Simulation summary

NaTe (P-1, #2) by DFT (PBEsol) -> lowest zone-center optical phonon frequency (negative if imaginary) 61.24 cm⁻¹
CuCdOS (P4/nmm, #129), (100)-plane biaxial strain: -0.75% by hybrid DFT (HSE06) (remark: without LO-TO splitting) -> highest-frequency Γ mode without LO–TO splitting 635 cm⁻¹
SnHf₂ (Cmmm, #65), (100)-plane biaxial strain: -1% by HSEsol -> calculated E_g 0.00 eV
Ti₃C (R-3c, #167) by SevenNet-0 (machine-learned potential) (remark: without LO-TO splitting) -> highest-frequency Γ mode without LO–TO splitting 550 cm⁻¹